Computed values

MnOs<sub>2</sub>O<sub>6</sub> [P312] by r2SCAN+U => largest atomic moment 3.87 μB, magnetisation 0.59 T, size of the spin polarisation at Fermi level 27 %, lead of parallel spins over the best other order 23 meV per magnetic atom
CsMnCrSe<sub>2</sub> [I-4m2] by r²SCAN => largest atomic moment 4.03 μB, magnetisation 0.00 T, lead of parallel spins over the best other order -542 meV per magnetic atom